Computed values

[SOGGA11] BaCu3 (R-3m): density of states within about 0.2 eV of the Fermi level = 0.431 states/eV per atom
[LDA] Zr3S3SeTe2 (No. 8), +3% biaxial strain in the (001) plane: density of states within about 0.2 eV of the Fermi level = 0.583 states/eV per atom
[PBEsol] Cd4ZnTe5 (No. 44): mean electron effective mass = 0.06 electron masses
[rVV10] TiSTe (No. 187), at 1.5 GPa: net magnetic moment = 0.03 μB per atom
[HSE06] V2CuS4 (No. 44), at 20 GPa: calculated band gap = 0.00 eV [expt.: V2CuS4 (spinel, Fd-3m) at ambient pressure: band gap = 0 eV (a metal, no gap)]
[OFR2] tetragonal BaO2 (No. 139): calculated band gap = 2.33 eV
[MS0] Ti4MoCo3 (P4/mmm): density of states within about 0.2 eV of the Fermi level = 0.948 states/eV per atom
[HSE06] LaSiAl (No. 194): calculated band gap = 0.00 eV
[SG4] Na2Ag2Br3I (No. 123): formation energy = -0.87 eV per atom
[r²SCAN+rVV10] Mg2C3 (No. 58), -1.2% biaxial strain in the (001) plane: energy relative to the unstrained cell = 2.446 meV/atom, mean in-plane stress, positive in tension = -2.545 GPa
[r²SCAN+D3(BJ)-ATM] ZrTiS4Br4 (C2): formation energy = -1.40 eV per atom
[PBEsol] Rb2MgGeTe4 (I-42m) (remark: without LO-TO splitting): highest zone-center phonon frequency = 261 cm⁻¹
[PBEsol] hexagonal close-packed Lu, +3% biaxial strain in the (11-20) plane, other dimensions held: density of states within about 0.2 eV of the Fermi level = 1.772 states/eV per atom, mean Fermi velocity = 2.818 10⁵ m/s, Drude plasma energy (mean over directions) = 4.071 eV, resistivity times mean free path, ρλ (mean over directions) = 9.912 10⁻¹⁶ Ω m², energy relative to the unstrained cell = 18.36 meV/atom, mean in-plane stress, positive in tension = 3.322 GPa
[r2SCAN] Sc2Se (No. 186), on the lattice of Sc2S: mean distance to the nearest neighbour = 2.618 Å, mean distance from the Se site to its 6 nearest neighbours = 2.619 Å
[r2SCAN] La2AgSi (Fm-3m): density of states within about 0.2 eV of the Fermi level = 0.932 states/eV per atom, mean Fermi velocity = 2.384 10⁵ m/s
[PBEsol] Ce3YO (No. 221), at 0.5 GPa: lowest optical phonon at the zone centre (negative if imaginary) = 97.65 cm⁻¹
[vdW-DF-cx] Hf2Mn3Fe (R-3m), +1% uniaxial strain along [0001]: net magnetic moment = 0.48 μB per atom
[PBEsol] GaB3As3Sb (No. 8): density of states within about 0.2 eV of the Fermi level = 0.148 states/eV per atom, shear modulus (Hill average) = 56.17 GPa, Young's modulus (Hill average) = 141.9 GPa, Poisson's ratio (Hill average) = 0.263, Vickers hardness (empirical estimate) = 8.482 GPa, longitudinal speed of sound in a polycrystal = 5.583 km/s
[MACE-MPA-0 (machine-learned potential)] Mg2BeSe3 (No. 9), on the lattice of Mg2BeS3 (remark: without LO-TO splitting): highest zone-center phonon frequency = 584 cm⁻¹
[PET-OMat-S+D3(BJ) (machine-learned potential)] In5PSb4 (I-4): elastic constant C44 = 29.02 GPa, Poisson's ratio (Hill average) = 0.305, Vickers hardness (empirical estimate) = 3.054 GPa, longitudinal speed of sound in a polycrystal = 3.619 km/s, transverse speed of sound in a polycrystal = 1.915 km/s, elastic Debye temperature = 198.9 K
[PET-OMAD-S (machine-learned potential)] epsilon-Ni3N, +2.4% biaxial strain in the (10-10) plane: volume = 9.7 Å³ per atom
[r2SCAN] Ag3Cu (P4/mmm): resistivity at 300 K = 2.4 μΩ cm
[HSE06] Li2CaSiSe4 (I-4): formation energy = -1.22 eV per atom
[PET-OMat-S (machine-learned potential)] TaWMoAs3 (No. 146): shear modulus (Hill average) = 107.9 GPa, Young's modulus (Hill average) = 270.8 GPa, elastic constant C11 = 265.4 GPa, elastic constant C12 = 108.6 GPa, elastic constant C13 = 142.4 GPa, elastic constant C33 = 380.2 GPa
[rVV10] LaIBr2 (Cmc21), +2% uniaxial strain along [100]: lowest optical phonon at the zone centre (negative if imaginary) = 47.63 cm⁻¹
[PBEsol] YNiB2 (No. 38): lowest optical phonon at the zone centre (negative if imaginary) = 146.5 cm⁻¹
[PBEsol+DMFT] WMoTe3Se (Cm): calculated band gap = 0.45 eV
[optB88-vdW] MgHfAu4Zn2 (No. 123) (remark: doubtful: it includes the strain energy of another functional's geometry): formation energy = -0.43 eV per atom
[r2SCAN] chalcopyrite AgFeSe2: largest spin moment on one atom = 3.518 μB
[SevenNet-l3i5 (machine-learned potential)] Ta5Bi (No. 65) (remark: doubtful: it relaxed to a cell whose proportions differ from the given one's by over 8%): elastic Debye temperature = 149.2 K
[LDA] MgCd3 (No. 139): resistivity times mean free path, ρλ (along c) = 7.513 10⁻¹⁶ Ω m²
[PBEsol] Ta2PtPd (Cmmm), +1.5% biaxial strain in the (001) plane, other dimensions held: lowest optical phonon at the zone centre (negative if imaginary) = 59.59 cm⁻¹